DFT (PBEsol) predicts that La3TlC in Pm-3m has a density of states within about 0.2 eV of the Fermi level of 0.716 states/eV per atom, a shear modulus (Hill average) of 37.15 GPa, a Young's modulus (Hill average) of 92.56 GPa, an elastic constant C11 of 114.8 GPa, an elastic constant C12 of 33.60 GPa and an elastic constant C44 of 35.01 GPa.